{"formula": "SrPbTi2O6", "sg": "I-42m", "xc": "RPBE", "remark": "doubtful", "ΔE_f [eV per atom]": -2.67}